1. MgCd2Zn3S6 [P3m1]: r2SCAN (remark: without LO-TO splitting) highest-frequency Γ mode without LO–TO splitting 392 1/cm
2. AlCu2Sr2 [Immm, no. 71]: HSE12s (remark: without LO-TO splitting) highest-frequency Γ mode without LO–TO splitting 270 1/cm